Computed values

B3 beryllium monosulfide | r²SCAN | lattice thermal conductivity along a at 300 K by the Boltzmann equation in r2SCAN: 149.82 W/(m K) | lattice thermal conductivity along b at 300 K by the Boltzmann equation in r2SCAN: 149.82 W/(m K) | lattice thermal conductivity along c at 300 K by the Boltzmann equation in r2SCAN: 149.82 W/(m K) | free path beyond which half of the heat is carried at 300 K by the Boltzmann equation in r2SCAN: 153.2 nm | mean lattice thermal conductivity with one isotope of each element at 300 K by the Boltzmann equation in r2SCAN: 162.43 W/(m K) | share of the heat-carrying phonons' scattering that is by four-phonon collisions at 300 K by the Boltzmann equation in r2SCAN: 5.0 %